Computed values

Formula  Symmetry  System  Functional  Remark  Result
TaMn2S6  C2/m  sheet, layer count 1  rVV10  -  energy of cleavage 0.4 J/m^2
In7P5As2  P1  neutral v_P center (site 1 of 5), 28-atom cell, μi = μi(pure element)  HSE06 hybrid DFT  doubtful: it includes the strain energy of another functional's geometry  ΔEf 3.0 eV
Y2Ir3Zn  R-3m  -  MGGAC  -  N(E) within ~0.4 eV of EF 0.643 states/eV per atom
PtCu6  R-3  (11-20)-oriented surface, 10.2 Å thin film  MEAM (force field)  -  E_surf 1.5 J/m^2
AgCuBiO4  Imma  neutral Bi_i center, 28-atom cell, μi = μi(pure element)  MACE-MPA-0 (machine-learned potential)  -  ΔEf -2.2 eV
TiAuAl  I4mm  (110)-oriented surface, 10.4 Å thin film  rVV10+SOC  doubtful: it includes the strain energy of another functional's geometry  E_surf 1.6 J/m^2
potassium fluorozirconate (K2ZrF6)  C2/c  (110)-oriented surface, 11.3 Å thin film  DFT (PBEsol)  -  valence band maximum below the vacuum level 7.1 eV
La8SnSb3Te4  R-3m  neutral Sb-on-Te antisite (site 1 of 2), 32-atom cell  r2SCAN+SOC  -  N(E) within ~0.4 eV of EF 0.360 states/eV per atom
La2ScPdO6  C2/m  neutral v_O center (3-fold site), 30-atom cell, μi = μi(pure element)  vdW-DF2  doubtful: it includes the strain energy of another functional's geometry  ΔEf 2.7 eV
Rb2CdZn2O4  C2/m  (110)-oriented surface, 9.8 Å thin film  DFT (PBEsol)  -  valence band maximum below the vacuum level 4.2 eV
Sc2Rh4ZnAgB  I4mm  -  r2SCAN+rVV10  -  N(E) within ~0.4 eV of EF 0.222 states/eV per atom
HfZrSnS6  R3  sheet, 2 layers  TASK  -  electron affinity 5.5 eV
Pb2SeTe  C2/m  -  DFT (PBEsol)  -  atomic volume 31 Å3/atom
copper germanate (CuGeO3)  P21/c  (010)-oriented surface, 13.5 Å thin film  r2SCAN meta-GGA  -  electron affinity 6.2 eV
CaNi2P4  Fddd  -  HISS  -  N(E) within ~0.4 eV of EF 0.234 states/eV per atom
MgZnO2  Pmc21  neutral Zn_i center, 32-atom cell, μi = μi(pure element)  r2SCAN+rVV10  -  ΔEf 4.4 eV
NaVO2F2  P21  Pb substituting for Na, 1 in 4  PBEsol+U  -  total magnetization of the cell 1 Bohr magnetons; maximum local spin moment 0.361 Bohr magnetons
Li2BaCaP2  P-3m1  -  DFT (PBEsol)  -  computed largest gap near EF 0.588 eV; computed E_LUMO − E_HOMO 0.588 eV
MoMnIrSi  F-43m  -  r2SCAN meta-GGA  doubtful  atomic volume 13 Å3/atom
LiPd2  Fd-3m  Au_Li center, substituted fraction x = 1/8  MS-PBEl  -  N(E) within ~0.4 eV of EF 0.454 states/eV per atom
LiZrCuAu3  R3m  -  r2SCAN meta-GGA  -  crystallographic density Dx 11.96 g/cc; nearest-neighbor distance averaged over all atoms 2.701 angstrom; a-axis length 5.443 angstrom; lattice constant c 12.21 angstrom; average distance from Cu to its 6 nearest neighbors 2.572 angstrom; average distance from Au to its 6 nearest neighbors 2.672 angstrom
rock salt indium arsenide  -  Pt_In center, substituted fraction x = 1/16  r2SCAN meta-GGA  doubtful  ΔE_sub -0.5 eV
Mn3Ni2  P4/mmm  (110)-oriented surface, 7.8 Å thin film  AM05  -  WF 4.2 eV
TaPdCu4  F-43m  -  HSE06 hybrid DFT  -  N(E) within ~0.4 eV of EF 0.365 states/eV per atom
CaZnSn  P63mc  In_Sn center, substituted fraction x = 1/8  DFT (PBEsol)  -  N(E) within ~0.4 eV of EF 0.176 states/eV per atom
Au10Zn2Bi  P-1  neutral v_Au center (14-fold site), calculated in a cell of 26 atoms  DFT (PBEsol)  -  average outward movement of the atoms coordinating the defect site -0.073 angstrom; maximum host-atom displacement Δr_max 0.589 angstrom
Pd4Ag3Ga  I4/mmm  (100) surface, 10.4 Å film  r2SCAN meta-GGA  -  WF 4.7 eV
KNaWO2F4  P4/nmm  N_O center (site 1 of 2), 12.5% N substitution  DD-RSH-CAM  -  computed largest gap near EF 5.916 eV; computed E_LUMO − E_HOMO 5.916 eV; total magnetization of the cell 1 Bohr magnetons; maximum local spin moment 0.679 Bohr magnetons
Ga4P2AsSb  Pm  Si_As center, substituted fraction x = 1/4  optB88-vdW  doubtful: it includes the strain energy of another functional's geometry  ΔE_sub 0.9 eV
WC-type niobium nitride  -  Zn_Nb center, 5.56% Zn substitution  HSE06 hybrid DFT  -  N(E) within ~0.4 eV of EF 0.151 states/eV per atom
Cs2LaAgI6  P-3m1  -  PBEsol+D3  -  directionally averaged hole effective mass (harmonic mean) 1.026 mₑ
MgBe2P2  P-3m1  (11-20) surface, 12.7 Å film  SCAN  doubtful: it includes the strain energy of another functional's geometry  E_surf 1.0 J/m^2